Rb2Al2BiAsH2 in Pm, no. 6 (under uniaxial strain of -2.4% in the [010] direction) was studied in HSE06 hybrid DFT, where its calculated bandgap energy equals 1.95 eV.

Within r2SCAN meta-GGA, HfTa3Si2Ge2 in Pm, no. 6 is found to have a calculated bandgap energy of 0.00 eV.

Within r2SCAN-L, FePS4 in C2/m, no. 12 (in the unit cell of FePSe4) is found to have a calculated bandgap energy of 0.25 eV.

YNi4GaAl2 in R-3m was studied in vdW-DF2, where its calculated bandgap energy equals 0.00 eV.

NiCu5 in Cmmm, no. 65 (pressurized to 2.5 GPa) was studied in HISS, where its calculated bandgap energy equals 0.00 eV.

Rb2Al2PbSn in P4mm, no. 99 ([110], [001] shear strain component = +4.5%) was studied in vdW-DF-C09, where its calculated bandgap energy equals 0.00 eV.

Within HSE06 hybrid DFT, Cd2AlIn3S8 in R-3m is found to have a calculated bandgap energy of 2.50 eV.

chalcopyrite ZnGeAs2 in I-42d (+1.6% uniaxial strain along [100]) was studied in DFT (PBEsol) (remark: doubtful: the gap is so narrow that the bands may be crossed or inverted), where its calculated bandgap energy equals 0.08 eV. In the lab, unstrained ZnGeAs2 (chalcopyrite, I-42d) shows a band gap of 1.15 eV (at Γ).

B-V2O5 was studied in GW (G0W0@r2SCAN), where its calculated bandgap energy equals 2.36 eV. When V2O5 (Pmmn) is measured, the band gap is 2.2 eV (indirect).

Within PBEsol+DMFT, V3Nb3Ge2Si in P-62m, no. 189 is found to have a calculated bandgap energy of 0.00 eV.

Within r2SCAN+SOC, Ca8Pd5AuZn2 in Fmm2, no. 42 (Fmm2 site ordering, fraction of unlike pairs = 33%) is found to have a calculated bandgap energy of 0.00 eV.

In2Al3AsSb4 in R3m was studied in HSE06 hybrid DFT, where its calculated bandgap energy equals 0.53 eV.